Computed values

| Compound | Space group | System | Theory | Remark | Result |
|---|---|---|---|---|---|
| ScGaAlN3 | Cmc21 | Y substituting for Sc, 1 in 4 | HSE06 | - | computed widest gap near the Fermi level 3.994 eV; computed gap between filled and empty levels 3.994 eV |
| Sb6S4Te5 | Cm | 2D slab, 1 layer | r2SCAN+D3(BJ) | doubtful | ionization energy 5.3 eV |
| WNi4(101) surface | I4/m | 11.9 Å film | LDA | - | computed band gap 0.0 eV |
| HfGaAl2 | I4/mmm | neutral v_Hf, 36-atom cell | optPBE-vdW | - | density of states within about 0.4 eV of the Fermi level 0.355 states/eV per atom |
| Ba2NiB2O6 | C2/m | (010) surface, 7.9 Å film | PBEsol+DMFT | - | largest lasting moment of a d shell in the paramagnet 1.887 μB; largest instantaneous moment of a d shell 1.919 μB |
| VPd5Cu4 | P4/mmm | (110) surface, 8.5 Å film | LDA | - | net moment 0.2 μB/atom |
| Sc5MoN6(010) surface | C2/m | 14.0 Å film | HSE12s | doubtful: it includes the strain energy of another functional's geometry | surface energy 2.6 J/m2 |
| TiSbTe | C2/m | neutral v_Sb, 30-atom cell | PBEsol+DMFT | - | largest lasting moment of a d shell in the paramagnet 0.159 μB; largest instantaneous moment of a d shell 1.638 μB |